Calculated properties

formula	space group	system	functional	result
tetragonal CaFeRuSi₂	I4̄m2, tetragonal	Mo_Fe defect, 1 in 5	LDA	density of electronic states g(E) within roughly 0.4 eV on either side of the Fermi level 0.774 states/eV per atom
SrZn3	C2/m	-	BEEF-vdW	density of electronic states g(E) within roughly 0.4 eV on either side of the Fermi level 0.497 states/eV per atom
Pt5B2	C2/c	-	PET-OMat-S (machine-learned potential)	volume 14 Å³/atom
monoclinic Ni₂Pt₂W	C2/m, monoclinic	-	HSE06	density of electronic states g(E) within roughly 0.4 eV on either side of the Fermi level 0.510 states/eV per atom